First-principles data

PBEsol predicts that As3 B12 Bi2 P6 Sb1 (space group Pm) has an energy of mixing from B4P2AsSb and B4P2AsBi in the Pmm2 structure of 0.645 meV/atom.